formula & symmetry & case & theory & remark & lowest optical phonon at the zone centre (negative if imaginary) [cm⁻¹] \\
\hline
Co$_3$Mn$_2$Ni$_3$ & P-4m2 & - & MACE-MPA-0 (machine-learned potential) & - & 146.4 \\
Al$_2$PSb & R3m & (0001) biaxial strain, ε = -2% & GGA-PBE & - & 72.81 \\
magnesium metasilicate & Cm & - & rigid-ion Morse (force field) & doubtful: it relaxed to a cell whose proportions differ from the given one's by over 8% & -156.3 \\
MgHgZnTe3 & P3m1 & - & SevenNet-l3i5 (machine-learned potential) & - & -47.23 \\